Computed values

r2SCAN+rVV10 predicts that Cs2AgCuBr4Cl2 (I4/mmm, No. 139) has a shortest Cu–Br distance of 2.38 Å, a shortest Ag–Cl distance of 2.42 Å and a shortest Cs–Cl distance of 3.69 Å. r²SCAN predicts that pentacopper silicide (P-62m, No. 189) has a shortest Cu–Cu bond length of 2.49 Å and a shortest Cu–Si distance of 2.51 Å. r²SCAN gives BaAl2TiO6 (C2/c, No. 15) a shortest Ti–O distance of 1.81 Å, a shortest Al–O distance of 1.82 Å and a shortest Ba–O distance of 2.67 Å. r²SCAN gives Ru2Rh3Pt4 (C2/m, No. 12) a shortest Ru–Ru bond length of 2.62 Å, a shortest Ru–Pt distance of 2.64 Å, a shortest Ru–Rh distance of 2.65 Å, a shortest Rh–Pt distance of 2.69 Å and a shortest Rh–Rh bond length of 2.69 Å. r²SCAN predicts that NiZnSn (F-43m, No. 216) has a shortest Ni–Sn distance of 2.55 Å and a shortest Ni–Zn distance of 2.55 Å. r2SCAN+rVV10 predicts that Ba2SbO2SI (P2_1/m, No. 11) has a shortest Sb–O distance of 1.95 Å, a shortest Sb–S distance of 2.43 Å, a shortest Ba–O distance of 2.64 Å and a shortest Ba–I distance of 3.62 Å. r²SCAN predicts that MgInGaO4 (R3m) has a shortest Ga–O distance of 1.92 Å, a shortest Mg–O distance of 1.98 Å and a shortest In–O distance of 2.19 Å. r2SCAN+rVV10 gives NpO3F2 (C2/m, No. 12) a shortest O–O bond length of 1.34 Å, a shortest Np–O distance of 1.74 Å and a shortest Np–F distance of 2.06 Å. r²SCAN gives Sr2PtCu3Ga4 (P-4m2) a shortest Cu–Ga distance of 2.51 Å, a shortest Pt–Ga distance of 2.51 Å and a shortest Sr–Cu distance of 3.26 Å. r²SCAN gives LiYAc2S5 (Cmc2_1, No. 36) a shortest Li–S distance of 2.35 Å, a shortest Y–S distance of 2.64 Å and a shortest Ac–S distance of 2.98 Å. r2SCAN+U predicts that Sr2Y4Cu2Fe2O13 (C2/c, No. 15) has a shortest Fe–O distance of 1.85 Å, a shortest Cu–O distance of 1.96 Å, a shortest Y–O distance of 2.24 Å and a shortest Sr–O distance of 2.65 Å. r2SCAN+rVV10 gives Tl4ZnCl6 (Cc) a shortest Zn–Cl distance of 2.24 Å and a shortest Tl–Cl distance of 3.01 Å. r²SCAN predicts that Mg4CuAu2 (R-3m, No. 166) has a shortest Mg–Au distance of 2.72 Å and a shortest Mg–Cu distance of 2.76 Å. r2SCAN+rVV10 gives NaTlAg2Cl6 (R3, No. 146) a shortest Tl–Cl distance of 2.60 Å, a shortest Ag–Cl distance of 2.63 Å and a shortest Na–Cl distance of 2.71 Å. r²SCAN predicts that TbZn (Pm-3m) has a shortest Tb–Zn distance of 3.08 Å. r²SCAN gives Pd4AuIn (C2/m, No. 12) a shortest Pd–In distance of 2.80 Å, a shortest Pd–Au distance of 2.81 Å and a shortest Pd–Pd bond length of 2.81 Å.